DFT results

With r2SCAN+rVV10, we obtain for a cluster of 3 Mn atoms on the bare TaC(100) surface (energetically best arrangement flat on the substrate) (remark: its magnetic state differs between methods) a shortest Mn-Mn distance within the cluster of 2.74 Å, a shortest distance to a surface C atom of 1.98 Å, a net Bader charge on the cluster of 0.86 e, a net Hirshfeld spin moment on the cluster of 13.3 μB and an adhesion energy against the free cluster frozen in this shape (positive if bound) of 7.09 eV.
Calculations on the reaction Ru(C2H5)Cp(CO)2* + O* → Ru(cyclo[CCHCHCHCH])(C2H5)(CO)2* + OH* on Ru(10-15) precovered with 5.9 O per nm² (1.69 nm² surface supercell) with rev-vdW-DF2 (remark: the barrier may be far too high, as the path may not begin at the reactant's lowest pose; the layer rearranges into a higher form than its reference, and a lower one may exist; the search may have missed a lower arrangement of the layer) yield a C-H distance in the transition state (breaking bond) of 1.51 Å, a H-O distance in the transition state (forming bond) of 1.14 Å, a magnitude of the transition state's imaginary frequency (rigid slab) of 837 cm-1, a net Bader charge on the adsorbate in the transition state of -1.15 e and a zero-point correction to the forward barrier of -0.16 eV.
Calculations on a-InGaZnO (In:Ga:Zn = 4:1:1) with one O atom replaced by F (in place of an O atom that had two Ga neighbors at 1.85 and 1.87 Å and one In neighbor at 2.13 Å) with DD-PBE0 (remark: a learned potential made the glass; not checked against measurements; one site in one model) yield a Fermi level, counted upwards from the conduction band minimum, at which the ion takes two electrons and parts into a neutral O vacancy and a distant ion (charge +1) of 0.56 eV.
With r2SCAN with HSE06 band edges, we obtain for manganese at an interstitial site (Mn_i) in hafnium(IV) oxide (Pca2_1) (under the most favourable growth conditions for the dopant, Δμ_Mn = 0 eV relative to the elemental phase) (remark: a lower state may be missing; not checked against measurements) a formation energy with Fermi level at valence band top (charge +3) of -5.40 eV, a formation energy with Fermi level at valence band top (charge +2) of -2.85 eV, a formation energy with Fermi level at valence band top (charge +1) of 0.69 eV, a formation energy with Fermi level at valence band top (charge 0) of 4.98 eV, a formation energy with Fermi level at valence band top (charge -1) of 9.41 eV and a formation energy with Fermi level at valence band top (charge -2) of 14.74 eV.
Calculations on the sulfur-boron pair (S_Ge–B_Ge) in germanium (at the measured lattice, charge 0, spin 1/2, about Cs symmetry, nucleus: S with 1 B at 2.01 Å and 2 Ge at 2.46 Å, part of the defect, 2.96 Å from the atom with the most spin) with DD-PBE0 on HSE06 geometries yield a quadrupole coupling eQVzz/h of ³³S of 19.5 MHz and a net spin on the atom (in its Voronoi cell) of 0.106 electrons.
With HSE06, we obtain for Mg on In's site in zinc-blende InP (F-43m) (in its lowest form at each charge) a relaxation volume (charge -1, Fermi level at the valence band top) of -2.9 Å³, a relaxation volume (charge -1, Fermi level at the conduction band bottom) of -17.1 Å³, a slope of the formation energy with tensile biaxial strain in the (001) plane (charge -1, Fermi level at the valence band top) of 12 meV/% and a slope of the formation energy with tensile strain under uniaxial stress along [110] (charge -1, Fermi level at the valence band top) of 6 meV/%.
With HSE06-D3(BJ)//r2SCAN+rVV10, we obtain for the reaction H2 → H* + H* (dissociative adsorption) on pristine MgO(100) surface (surface cell area 1.41 nm²) (remark: not checked against measurements) an adsorption energy before reaction (negative if bound) of -0.11 eV.
With PBEsol ΔSCF on r2SCAN+rVV10 geometries, we obtain for an O atom (in ClHO2V; bonded to H and V; accepting an H bond from O, donating an H bond to O) of the adsorbed product of the step O-VOCl2* + H2O → O-VOCl(OH)* + HCl (earlier: VOCl3 binds at O-H and loses Cl as HCl) on α-cristobalite SiO2(101) with 4.9 single silanols per nm² (coverage 0.61 per nm²) (remark: not checked against measurements; the product may have lower forms) a core-level O 1s binding-energy shift (relative to O bonded to V in gaseous VOCl3) of -0.75 eV.